Formula, Space group, Theory, Remark, ΔHf [eV per atom]
Ta2Nb2SiP7, P1, SCAN, doubtful: it includes the strain energy of another functional's geometry, -0.62
Hf2PdNiSi4, Pm, SCAN+rVV10, -, -0.43